First-principles data

r²SCAN+SOC gives Ga1 N1 Ti3 (100) in P4/mbm (8.5 Å film) (remark: doubtful: it includes the strain energy of another functional's geometry) a surface energy γ of 2.24 J/m2. HSE gives N5 Sn2 Ti3 (100) in C2/m (5.0 Å film) (remark: doubtful: it includes the strain energy of another functional's geometry) a surface energy γ of -0.09 J/m2. r²SCAN+rVV10 predicts that Ni5 V1 (100) in Cmmm (7.0 Å film) has a surface energy γ of 3.07 J/m2. r²SCAN predicts that indium(I) sulfide (101̄0) in P31m (17.1 Å film) has a surface energy γ of 0.25 J/m2.